Task: estimate the r2SCAN result for a Sc–N defect pair (Sc_Ga–N_i) in hexagonal gallium nitride (charge 0, C1 but nearly Cs symmetry, atom: the defect's N, with 1 N, 1 Ga and 1 Sc as neighbours).
Answer: largest eigenvalue of the on-site force-constant matrix (all other atoms held fixed) 56.3 eV/Å², on-site force constant along the intermediate principal axis (all other atoms fixed) 22.0 eV/Å² and lowest eigenvalue of the single-atom Hessian (all other atoms frozen) 1.06 eV/Å²